compound; space group; system; theory; remark; RPA adsorption energy of CO [eV]
RbAg2Au3 (10-11); P6/mmm, No. 191; sites: 2; RPA, on RPBE's structures; relaxed again to a volume 9% larger than its try's; -0.27
PaPdGa4Ge (001); P4/mmm, No. 123; sites: 2; RPA, on RPBE's structures; -; -0.70